Computed values

- polar orthorhombic (Pca21) HfO2, (001) film at +2% biaxial strain: r2SCAN+rVV10 effective coordination number of Hf 6.7, mean bond length around Hf 2.144 Å, effective coordination number of O 3.4, mean bond length around O 2.144 Å